{"formula": "K4BN2Cl", "sg": "Cmmm, No. 65", "case": "treated as non-magnetic", "xc": "r2SCAN", "average volume per atom [Å^3/atom]": 22.6}
{"formula": "Li6O2(O2)", "sg": "C2/m", "xc": "r2SCAN", "average volume per atom [Å^3/atom]": 8.3}
{"formula": "Ca15CrMn2Bi6N6", "sg": "P4/mmm, No. 123", "xc": "r2SCAN+rVV10", "average volume per atom [Å^3/atom]": 21.7}
{"formula": "Ta2Zn4N", "sg": "P-6, No. 174", "xc": "PBEsol", "average volume per atom [Å^3/atom]": 13.6}
{"formula": "LaY3O6", "sg": "Ia-3, No. 206", "case": "treated as non-magnetic", "xc": "r2SCAN+rVV10", "average volume per atom [Å^3/atom]": 15.6}
{"formula": "FeIn2Th4RuAs2O10", "sg": "P-4m2, No. 115", "xc": "r2SCANh", "average volume per atom [Å^3/atom]": 16.4}
{"formula": "Rb4KBaMg8Ga8(NO)F48·2H2O", "sg": "P1, No. 1", "xc": "r2SCAN", "average volume per atom [Å^3/atom]": 13.8}
{"formula": "K2ReCl2F4", "sg": "C2/m, No. 12", "xc": "r2SCAN", "average volume per atom [Å^3/atom]": 19.4}
{"formula": "LaGeO2(PO4)", "sg": "P-1", "xc": "r2SCAN+rVV10", "average volume per atom [Å^3/atom]": 12.4}
{"formula": "Fe4SnSe3S2", "sg": "C2/c, No. 15", "xc": "r2SCAN+rVV10", "average volume per atom [Å^3/atom]": 22.5}
{"formula": "Mo2OF4", "sg": "Cc, No. 9", "xc": "r2SCAN+U", "average volume per atom [Å^3/atom]": 13.3}
{"formula": "ZnSi2Bi2", "sg": "R-3m, No. 166", "xc": "r2SCAN+rVV10", "average volume per atom [Å^3/atom]": 25.3}